Simulation summary

Compound  Space group  System  Theory  Remark  Result
MgO  Fm-3m  magnesium-site gallium, charge 0, spin 1/2, about Oh symmetry, nucleus: Ga with 6 O at 2.16 to 2.19 Å, part of the defect and with the most spin  HSE  this charge is never the stable one  ⁶⁹Ga nuclear quadrupole coupling eQV_zz/h 0.00 MHz; spin density integrated over the atom's Voronoi cell 0.383 electrons; PAW-sphere s spin population of the atom 0.391 electrons; p-projected spin magnetization within the atom's PAW sphere 0.007 electrons; d-orbital spin population in the atom's PAW sphere -0.003 electrons
addition OsO4(g) + BCl3(g) → OsO3(BCl2O)Cl(g)  -  -  ωB97X-D3(BJ)  -  Hirshfeld charge of the osmium atom in the product 0.92 e; Hirshfeld charge of the boron atom in the product 0.19 e
Sc diffusion along the (11-22)[1-100] symmetric tilt grain boundary in hcp Ru  -  -  RPBE  the same calculation in r2SCAN missed its lab check  activation energy for diffusion along [1-100] (including any defect formation energy) 3.90 eV; activation energy for diffusion along [11-2-3] (including any defect formation energy) 3.37 eV; activation energy difference relative to bulk diffusion, along the easiest direction -1.09 eV; ΔQ + E_seg for the direction of lowest activation energy, with ΔQ = Q_gb − Q_bulk -1.60 eV
Nb-doped α-Ga2O3 (R-3c) with 3.12% of the Ga sites substituted (1.3×10²¹ cm⁻³)  -  neutral dopants in a periodic supercell, undoped r2SCAN lattice parameters, without SOC  HSE06 on r2SCAN geometries  not checked against measurements  shift of the valence band maximum on doping, referenced to the host atomic cores -0.034 eV; valence-band-edge spectral weight after doping 97 %; Nb contribution to the valence band maximum 0.1 %; difference in valence band edge energy between spin channels (minority minus majority) 0.008 eV; doping-induced conduction band edge shift (aligned at the host cores) 0.105 eV; fraction of spectral weight preserved at the conduction band edge 97 %
bare hexagonal La2O3(0001) after exchange of 3.3 O/nm², each for 2 Br  -  periodic surface cell, 1.20 nm² in area  HSE06//r2SCAN+rVV10  a rebuilt layer, which a real surface needn't reach  valence band maximum of the slab's upper half relative to vacuum -8.23 eV; lowest unoccupied eigenvalue of the upper half of the slab, aligned to the vacuum level -3.38 eV
HfB2  P6/mmm  Cl trapped at a vacancy of B, Cl adjacent to 1 B  r²SCAN  rough, from a coarse k-mesh  relaxation volume 13.7 Å3
initially bare TiN(100), after 5.6 exchanges per nm² of N for O  -  one impact of a neutral 25 eV Ar atom, perpendicular impact aimed 1.02 Å off the topmost O and 1.35 Å off Ti 0.2 Å under the top, slab held at 0 K, depths counted downward from the highest host atom, negative above it  r2SCAN molecular dynamics  one trajectory, not a mean  slab kinetic energy at 241.5 fs 7.11 eV
H-covered Si0.5Ge0.5(100) surface (2×1, 1 H on each dimer atom)  -  etch step (*Ge)(*Si)Ge(OH)2 + H2O(g) → (*Ge)Ge(OH)3 + *SiH (H2O breaking the Ge-Si back bond; once the site has reacted with 1 H2O), Ge site (starting bonds O 1.79, O 1.80, Si 2.40, Ge 2.44 Å) whose 2.40 Å bond is broken, cell area 1.22 nm²  HSE06-D3(BJ)//r2SCAN+rVV10  its k-points omit Γ, so the gap may be too wide; one random arrangement of the alloy  theoretical pre-reaction bandgap of the thin slab with surface states 2.09 eV; highest occupied orbital energy of the initial slab on the absolute vacuum scale -5.30 eV; LUMO level of the slab before the etch step (E_vac = 0) -3.21 eV; theoretical thin-slab bandgap (transition state, surface states included) 1.68 eV; theoretical E_gap (thin slab, incl. surface states, products adsorbed) 2.22 eV